Computed values

## orthorhombic WBO₄ (Amm2)
r2SCAN+U results
V/N: 9.7 Å3/atom

## Re2BrCl7 (P2/c)
r2SCAN+rVV10 results
V/N: 24.4 Å3/atom

## monoclinic GeRu₂O₅ (C2/c)
r2SCAN results
V/N: 10.4 Å3/atom

## triclinic CrRuSbO₇ (P-1)
r2SCAN+U+rVV10 results
V/N: 11.3 Å3/atom

## tetragonal SrInAlO₄ (P4₁22)
r2SCAN results
V/N: 13.0 Å3/atom

## Sc3GaN4 (P-43m)
r2SCAN results
V/N: 13.7 Å3/atom

## tetragonal TbTiVN₄ (P4/nmm)
r2SCAN results
V/N: 11.3 Å3/atom

## cubic Ca₃N₂ (tricalcium dinitride) (Pn-3m)
r2SCANh results
V/N: 18.6 Å3/atom